DFT results

Within r2SCAN+U, K2CoPdF6 (P4/m) is found to have a formation energy from the elements of -2.41 eV atom⁻¹.

Within DFT-r2SCAN, Sb6O13 (Cm) is found to have a formation energy from the elements of -1.42 eV atom⁻¹. In experiments on Sb6O13 (Fd-3m), the formation enthalpy is -2806.8 kJ/mol (298 K).